Sc₂Au₄Al₃ in Cmce
functional: r2SCAN meta-GGA
width of the photon-energy range with hyperbolic dispersion: 0.00 eV
interband ε2 averaged over 800–2500 nm: 52

LiAg2Ge in Fm-3m
functional: r2SCAN meta-GGA
mean net atomic charge of Li from Bader analysis: 0.87 e
mean net atomic charge of Ag from Bader analysis: -0.30 e
mean net atomic charge of Ge from Bader analysis: -0.26 e